Calculated properties

Compound, Case, Functional, Remark, Mean tilt of the tails from the surface normal [degrees]
clean Mo(110), "ordered monolayer of the carboxylic acid C7H6O2 (R-COOH → RCOO* + ½ H2, R = phenyl), 4.77 × 10¹⁴ molecules/cm², 2 per cell", rev-vdW-DF2, "this kind of calculation missed its lab check; such tilts were far too large; a carboxylate has bent over, and binds through its carbon too", 14.5
H-passivated Si(111) surface with one H per top-layer Si, "ordered monolayer of the alkene C13H26 (Si-H* + R-CH=CH2 → Si-CH2CH2R*, R = undecyl), 5.21 × 10¹⁴ molecules/cm², 2 per cell", rev-vdW-DF2, this kind of calculation missed its lab check; such tilts were far too large, 39.5
bare rutile SnO2(110), "ordered monolayer of the thiol C12H26S (R-SH → RS* + H*, R = dodecyl, H* on a surface anion), 3.11 × 10¹⁴ molecules/cm², 2 per cell", rev-vdW-DF2, this kind of calculation missed its lab check; sensitive to the slab's thickness; such tilts were far too large, 56.5
unmodified HfO2(-111) in the monoclinic phase, "ordered monolayer of the carboxylic acid C7H6O2 (R-COOH → RCOO* + H*, R = phenyl, H* on a surface anion), 4.58 × 10¹⁴ molecules/cm², 2 per cell", rev-vdW-DF2, this kind of calculation missed its lab check; such tilts were far too large, 18
OH-terminated α-quartz SiO2(0001) with 9.7 geminal OH groups per nm², "ordered monolayer of the aminosilane C14H16F17NSi (O-H* + R-SiMe2(NMe2) → O-SiMe2R* + HNMe2, R = 1H,1H,2H,2H-perfluorodecyl), 2.44 × 10¹⁴ molecules/cm², 2 per cell", rev-vdW-DF2, this kind of calculation missed its lab check; such tilts were far too large, 47
clean Ru(0001), "ordered monolayer of the thiol C11H24OS (R-SH → RS* + ½ H2, R = 11-hydroxyundecyl), 4.54 × 10¹⁴ molecules/cm², 2 per cell", rev-vdW-DF2, this kind of calculation missed its lab check; such tilts were far too large, 38.5
unmodified ZrO2(-111) in the monoclinic phase, "ordered monolayer of the phosphonic acid C4H11O3P (R-PO(OH)2 → RPO3H* + H*, R = butyl, H* on a surface anion), 4.51 × 10¹⁴ molecules/cm², 2 per cell", rev-vdW-DF2, "this kind of calculation missed its lab check; such tilts were far too large; a proton has passed between the heads, so the equation gives their average form", 18
clean W(110), "ordered monolayer of the amine C6H7N (R-NH2 → RNH2*, R = phenyl), 4.04 × 10¹⁴ molecules/cm², 2 per cell", rev-vdW-DF2, this kind of calculation missed its lab check; such tilts were far too large, 61.5
adsorbate-free TiN(100), "ordered monolayer of the alkyne C14H26 (R-C≡CH → RCC* + ½ H2, R = dodecyl), 3.2 × 10¹⁴ molecules/cm², 2 per cell", rev-vdW-DF2, this kind of calculation missed its lab check; such tilts were far too large, 57
clean Ta(110), "ordered monolayer of the phosphonic acid C8H19O3P (R-PO(OH)2 → RPO3H* + ½ H2, R = octyl), 3.72 × 10¹⁴ molecules/cm², 2 per cell", rev-vdW-DF2, this kind of calculation missed its lab check; such tilts were far too large, 50
clean Cu(100), "ordered monolayer of the phosphonic acid C8H19O3P (R-PO(OH)2 → RPO3* + H2, R = octyl), 5.26 × 10¹⁴ molecules/cm², 2 per cell", rev-vdW-DF2, this kind of calculation missed its lab check; such tilts were far too large, 30
unmodified WO3(001) in the monoclinic phase, "ordered monolayer of the alcohol C10H5F17O (R-OH → RO* + H*, R = 1H,1H,2H,2H-perfluorodecyl, H* on a surface anion), 3.69 × 10¹⁴ molecules/cm², 2 per cell", rev-vdW-DF2, "this kind of calculation missed its lab check; such tilts were far too large; protons moved, so the layer isn't quite the equation's product", 20
hydroxyl-covered (0001) plane of α-phase Al2O3 with 15.3 × 10¹⁴ bridging OH groups per cm², "ordered monolayer of the silanetriol C18H40O3Si (O-H* + R-Si(OH)3 → O-Si(OH)2R* + H2O, R = octadecyl), 3.41 × 10¹⁴ molecules/cm², 2 per cell", rev-vdW-DF2, this kind of calculation missed its lab check; such tilts were far too large; the silanes aren't cross-linked, 51
pristine anatase TiO2(101), "ordered monolayer of the sulfonic acid C18H38O3S (R-SO3H → RSO3* + H*, R = octadecyl, H* on a surface anion), 5.17 × 10¹⁴ molecules/cm², 2 per cell", rev-vdW-DF2, this kind of calculation missed its lab check; such tilts were far too large, 26
clean Au(111), "ordered monolayer of the carboxylic acid C5H10O2 (R-COOH → RCOO* + ½ H2, R = butyl), 3.92 × 10¹⁴ molecules/cm², 2 per cell", rev-vdW-DF2, this kind of calculation missed its lab check; such tilts were far too large; without the herringbone reconstruction, 62
bare wurtzite ZnO(10-10), "ordered monolayer of the phosphonic acid C8H19O3P (R-PO(OH)2 → RPO3H* + H*, R = octyl, H* on a surface anion), 3.98 molecules per nm², 2 per cell", rev-vdW-DF2, "this kind of calculation missed its lab check; such tilts were far too large; a proton has passed between the heads, so the equation gives their average form", 40.5
bare Cu2O(111), "ordered monolayer of the phosphonic acid C6H7O3P (R-PO(OH)2 → RPO3H* + H*, R = phenyl, H* on a surface anion), 4.84 molecules per nm², 3 per cell", rev-vdW-DF2, "this kind of calculation missed its lab check; such tilts were far too large; a non-stoichiometric surface may be more stable; not every molecule is bonded to the surface; protons moved, so the layer isn't quite the equation's product; includes a rearrangement of the surface", 14.7
clean Ag(111), "ordered monolayer of the carboxylic acid C19H38O2 (R-COOH → RCOO* + ½ H2, R = octadecyl), 3.97 × 10¹⁴ molecules/cm², 2 per cell", rev-vdW-DF2, this kind of calculation missed its lab check; such tilts were far too large, 49.5
bare GaN(10-10), "ordered monolayer of the thiol C8H18S (R-SH → RS* + H*, R = octyl, H* on a surface anion), 4.06 molecules per nm², 2 per cell", rev-vdW-DF2, this kind of calculation missed its lab check; such tilts were far too large, 45.5
clean Rh(111), "ordered monolayer of the thiol C4H10S (R-SH → RS* + ½ H2, R = butyl), 4.6 × 10¹⁴ molecules/cm², 2 per cell", rev-vdW-DF2, this kind of calculation missed its lab check; such tilts were far too large, 36.5